Calculated properties

r2SCAN+D3(BJ) gives a 2D form of In6 S1 Se5 (space group Cm) (2 layers thick) (remark: doubtful) an ionization potential of 5.9 eV. DFT-PBE gives the (001) facet of Ga1 In2 (space group I4/mmm) (6.3 Å slab) a work function of 4.0 eV. Experimentally, LiLaTiO4 (P4/nmm) has a = 3.772, c = 12.083 Å (Ruddlesden-Popper type). DFT-PBE gives LiLaTiO4 (space group P4/nmm) a unit-cell edge length a of 3.766 Å, a lattice constant c of 12.35 Å, a ρ_calc of 4.885 g/cm³, an average nearest-neighbor distance ⟨d_NN⟩ of 2.036 Å and a shortest interatomic contact of 1.788 Å. DFT-PBE predicts that the (100) facet of Cd1 Cl4 Rb2 (space group I4/mmm) (10.4 Å slab) has a computed lowest direct band-gap energy E_dir of 3.697 eV. DFT (r2SCAN) gives Bi substituting for Ti in ZrTiS4 (space group Pmmn) (1 in 4) (remark: doubtful: it relaxed to a cell whose proportions differ from the given one's by over 8%) a total magnetization of the cell of 0.457 μB and a largest atomic spin magnetic moment of 0.063 μB. PET-OMat-S (machine-learned potential) predicts that C5 Hf2 Ta3 (space group R3̄m) has a C44 of 217.4 GPa and a Poisson's ratio ν_H in the Hill approximation of 0.221. r2SCAN+D4 predicts that the (100) facet of Cd2 S3 Zn1 (space group C2) (6.0 Å slab) (remark: doubtful: it includes the strain energy of another functional's geometry) has a surface energy γ of 0.6 J m-2. DFT-PBE predicts that Al2 As3 Ga1 (space group P1) has an electron band mass of 0.11 m₀. DFT (LDA) predicts that fluorite-type PtAl₂ has a density of states within about 0.4 eV of the Fermi energy of 0.381 states/eV per atom. DFT-PBE predicts that Ge1 Se1 Sn2 Te2 (space group P3m1) has a unit-cell edge length a of 4.327 Å and a lattice constant c of 11.03 Å. DFT-PBE gives the (010) facet of In2 O3 (space group Pbcn) (5.6 Å slab) an average nearest-neighbor distance ⟨d_NN⟩ of 2.095 Å, a height difference between the highest and lowest nuclei in the film of 4.815 Å and a shortest interatomic contact of 2.019 Å. MACE-MPA-0 (machine-learned potential) gives Co1 Ge1 Ni1 Si1 (space group P2₁/m) a formation enthalpy of -0.4 eV/atom. MACE-MPA-0 (machine-learned potential) gives Ba1 O12 Sr1 Te4 (space group Amm2) a formation enthalpy of -1.7 eV/atom. DFT-PBEsol gives a Pd atom occupying a Cu lattice site in Co1 Cu1 (space group P6₃/mmc) (1/18 substitution) a ΔE_sub of -0.1 eV. Measurements on LiNbO3 (R3c) find an electron affinity of 1.5 eV. DFT-PBE gives the (112̄0) facet of ferroelectric LiNbO₃ (7.6 Å slab) an EA of 4.6 eV. Experimentally, Si3N4 (phase not stated) has a mean surface energy of 1.8 J/m² (clean powder). PBE+D3(BJ) gives the (0001) surface of β-Si3N4 (space group P63/m) (4.4 Å film) (remark: doubtful: it includes the strain energy of another functional's geometry) a surface energy γ of 3.2 J m-2. MACE-MPA-0+D3(BJ) (machine-learned potential) predicts that As4 Cs1 O8 Rb3 (space group Pm) has a formation enthalpy of -1.7 eV/atom. PET-MAD-S 1.6+D3(BJ) (machine-learned potential) predicts that Al3 As10 Ga2 In5 (space group Pm) has a formation enthalpy of -0.4 eV/atom. DFT-PBE predicts that the (112̄0) facet of Al1 Cu1 Te2 (space group R3̄m) (6.0 Å slab) has an average nearest-neighbor distance ⟨d_NN⟩ of 2.734 Å, a height difference between the highest and lowest nuclei in the film of 3.953 Å and a shortest interatomic contact of 2.650 Å. DFT-PBE gives the (112̄0) facet of Al1 Ga1 In1 P3 (space group P3m1) (4.0 Å slab) an EA of 3.7 eV. PW91 gives the (101̄0) facet of MgZn2-type KAu₂ (10.0 Å slab) a computed band gap of 0.0 eV. DFT-PBEsol predicts that the (111) surface of L12 AlFe3 (space group Pm-3m) (8.3 Å film) has a work function of 4.9 eV. As measured, C1 Ta1 (Fm-3m) has a density of 14.7 g/cm³. DFT-PBE gives C1 Ta1 (space group P6₃mc) a unit-cell edge length a of 3.425 Å, a lattice constant c of 11.09 Å, a ρ_calc of 11.37 g/cm³, an average nearest-neighbor distance ⟨d_NN⟩ of 2.082 Å and a shortest interatomic contact of 2.073 Å. DFT-PBE gives the (100) facet of B2 Nb1 Sc1 (space group Pmn2₁) (9.5 Å slab) a work function of 3.5 eV. DFT-PBEsol gives a Sb atom occupying a Se lattice site in Ge1 S1 Se1 (space group Cc) (dopant: Sb, 8.33%) a total magnetization of the cell of 1 μB and a largest atomic spin magnetic moment of 0.249 μB. DFT-PBE predicts that the neutral Fe vacancy in As1 Ca1 Fe2 P1 (space group I4mm) (supercell of 25 atoms) has an average outward displacement of the defect's nearest neighbors of -0.125 Å and a maximum change in position of a host atom of 0.200 Å. Measurements on YPt3 (Pm-3m) find a = 4.075 Å (ordered Cu3Au type). DFT-PBEsol predicts that AuCu3-type YPt₃ has a unit-cell edge length a of 4.061 Å. optB88-vdW predicts that C1 Hf1 N1 Zr1 (space group P3m1) has a density of states within about 0.2 eV of the Fermi energy of 0.317 states/eV per atom and a mean Fermi velocity ⟨v_F⟩ of 5.080 10⁵ m/s. DFT-PBE gives the (001) facet of B20-type MnGe (9.4 Å slab) (remark: doubtful: it includes the strain energy of another functional's geometry) a surface energy γ of 1.4 J m-2. SevenNet-l3i5 (machine-learned potential) predicts that Ca1 Sr3 (space group Pm3̄m) has a volume of 51 Å3/atom. DFT-PBE gives a 2D form of Bi3 Se4 (space group R3̄m) (2 layers thick) a computed band gap of 0.0 eV. PET-MAD-S 1.6 (machine-learned potential) predicts that F1 H7 Sr4 (space group P4̄3m) has a polycrystalline transverse sound velocity of 3.175 km/s and a Debye temperature Θ_D from the average sound velocity of 409.6 K.